DFT results

- Na7LiTe4 in P-43m: PET-OMat-S (machine-learned potential) volume 31.7 Å3/atom
- rhombohedral Ga$_{4}$InP$_{3}$As$_{2}$ in R3m, uniaxial [11$\bar{2}$0] strain of +1%: SevenNet-0+D3(BJ) (machine-learned potential) E$_{strained}$ − E$_{unstrained}$ 0.488 meV per atom, uniaxial tensile stress (negative in compression) 0.713 GPa